DFT results

crystal	case	theory	remark	height of Cl above the clean surface's top atoms [Å]	distance from Cl to the nearest Co [Å]	distance from Cl to the nearest Si [Å]	Bader charge of Cl [e]
the transition state for diffusion of Cl into the Co/Si-terminated CoSi(100) surface	1.3 Cl atoms/nm², between its most stable site on the surface and that 2.15 to 4.3 Å deep	rev-vdW-DF2	the saddle leads to a state with a displaced host atom	-3.51	2.00	2.08	-1.00